We ran r2SCAN+rVV10 on tetragonal Na<sub>2</sub>RaP<sub>2</sub> (sodium radium phosphide) [I4/mmm] and found that its field gradient Vzz (P) is 12.1 ×10²¹ V/m² and its field gradient's asymmetry (P) is 0.00.

When tetragonal CsTlTcF<sub>6</sub> (cesium thallium technetium fluoride) [P4<sub>2</sub>nm] is calculated with DFT-r2SCAN, the field gradient Vzz (Cs) is 5.33 ×10²¹ V/m², the field gradient's asymmetry (Cs) is 0.42, the quadrupole coupling size (Cs) is 0.442 MHz, the highest NQR line (Cs) is 0.093 MHz, the field gradient Vzz (Tl) is 3.43 ×10²¹ V/m² and the field gradient's asymmetry (Tl) is 0.98.

When trigonal ordered K<sub>0.5</sub>Na<sub>0.5</sub>PbAs [P3m1] is calculated with r2SCAN+rVV10, the field gradient Vzz (K) is -0.45 ×10²¹ V/m², the field gradient's asymmetry (K) is 0.00, the quadrupole coupling size (K) is 0.660 MHz, the highest NQR line (K) is 0.330 MHz, the field gradient Vzz (Na) is 0.199 ×10²¹ V/m² and the field gradient's asymmetry (Na) is 0.00.

We ran r2SCAN+rVV10 on Mg3InSe4 [P-43m] and found that its field gradient Vzz (Mg) is -0.56 ×10²¹ V/m², its field gradient's asymmetry (Mg) is 0.00, its quadrupole coupling size (Mg) is 2.71 MHz, its highest NQR line (Mg) is 0.814 MHz, its field gradient Vzz (In) is 0.00 ×10²¹ V/m² and its field gradient Vzz (Se) is 7.60 ×10²¹ V/m².

We ran r2SCAN+rVV10 on triclinic Rb<sub>4</sub>PdAs<sub>2</sub>S<sub>8</sub> [P-1] and found that its field gradient Vzz (As) is 5.89 ×10²¹ V/m², its field gradient's asymmetry (As) is 0.94, its quadrupole coupling size (As) is 44.3 MHz and its highest NQR line (As) is 25.2 MHz.

We ran DFT-r2SCAN on tetragonal intermetallic Sc<sub>3</sub>CuAg<sub>2</sub> [P4/mmm] and found that its field gradient Vzz (Cu) is 0.68 ×10²¹ V/m², its field gradient's asymmetry (Cu) is 0.00, its quadrupole coupling size (Cu) is 3.60 MHz, its highest NQR line (Cu) is 1.80 MHz, its field gradient Vzz (Ag) is -0.99 ×10²¹ V/m² and its field gradient's asymmetry (Ag) is 0.00.

We ran r2SCAN+rVV10 on monoclinic CsAgHfTe<sub>2</sub>Se [P2<sub>1</sub>/m] and found that its field gradient Vzz (Hf) is -10.5 ×10²¹ V/m², its field gradient's asymmetry (Hf) is 0.49, its quadrupole coupling size (Hf) is 852 MHz, its highest NQR line (Hf) is 178 MHz, its field gradient Vzz (Se) is -5.00 ×10²¹ V/m² and its field gradient's asymmetry (Se) is 0.45.

We ran DFT-r2SCAN on tetragonal BaCr<sub>2</sub>As<sub>2</sub> (barium chromium arsenide) [I4/mmm] and found that its field gradient Vzz (Ba) is -4.42 ×10²¹ V/m², its field gradient's asymmetry (Ba) is 0.00, its quadrupole coupling size (Ba) is 25.2 MHz, its highest NQR line (Ba) is 12.6 MHz, its field gradient Vzz (Cr) is 1.97 ×10²¹ V/m² and its field gradient's asymmetry (Cr) is 0.00.